r²SCAN predicts that BaRu2Ge2 (I4/mmm) has a net spin moment of 0.00 Bohr magnetons per atom.
B3LYP predicts that Zn16Ga8PO16N7 (Pm) has a calculated energy band gap of 2.38 eV.